DFT results

CdAs2 (I4122, tetragonal), -1.6% uniaxial deformation along [001] / HSE06 hybrid DFT / volume 25.4 Å³/atom
W2NbS3Se3 (Cm, monoclinic) / GFN1-xTB (tight binding) / density of states within about 0.2 eV of the Fermi level 0.613 states/eV per atom